First-principles data

formula & case & theory & remark & shortest Co–C bond length [Å] & distance from Co to its farthest bonded C neighbor [Å] & d(Co–Co) [Å] & distance from Co to the nearest surface W atom [Å] & Co-W bond length to surface (max) [Å] & z coordinate relative to the highest non-hydrogen atom of the slab without adsorbate [Å] \\
\hline
pristine tungsten (110) substrate & Co atom (in C11H10Co2O5; bonded to 4 C and Co, and to 2 W of the surface) of the adsorbed product of the step CCTBA → CO* + C11H10Co2O5* (CCTBA dissociates at its Co-C bond), adsorbed at an areal density of 0.88/nm² & r2SCAN+rVV10 & the product may have lower forms & 1.90 & 1.94 & 2.52 & 2.42 & 2.68 & 1.9 \\